## KCu<sub>2</sub>BiCl<sub>6</sub> (space group P-1, No. 2), neutral v<sub>Cl</sub>, 30-atom host supercell, chemical potentials taken from the elemental phases
HSE06 results
remark: doubtful: it includes the strain energy of another functional's geometry
defect formation enthalpy ΔH<sub>f</sub>: 2.74 eV

## Hf<sub>4</sub>TaN<sub>4</sub> (space group I4/m, No. 87)
MACE-MPA-0 (machine-learned potential) results
formation energy: -1.53 eV/atom

## Y<sub>3</sub>Pt(100) (space group Pnma, No. 62), 7.0 Å slab
PBEsol results
E<sub>vac</sub> − E<sub>F</sub>: 2.52 eV

## HfWC (space group P31m, No. 157), neutral W<sub>i</sub>, 27-site supercell
HSE06 results
electronic density of states near the Fermi level (within about 0.4 eV): 0.338 states/eV per atom